Simulation summary

formula & system & method & net spin on the atom (in its Voronoi cell) [electrons] \\
\hline
diamond cubic Si & H_i-Au_Si pair, charge -1, spin 1/2, about C1 symmetry, nucleus: Si with 3 Si at 2.32 to 2.34 Å, 1 H at 2.40 Å and 1 Au at 2.41 Å, 4.08 Å from the atom with the most spin & r2SCAN on HSE06 geometries & -0.002 \\
4H-SiC & O_C, 4H polytype, charge +1, spin 1/2, on the hexagonal site of C, about Cs symmetry, nucleus: C with 4 Si at 1.85 to 1.88 Å, 1.85 Å from the atom with the most spin & r2SCAN on HSE06 geometries & 0.034 \\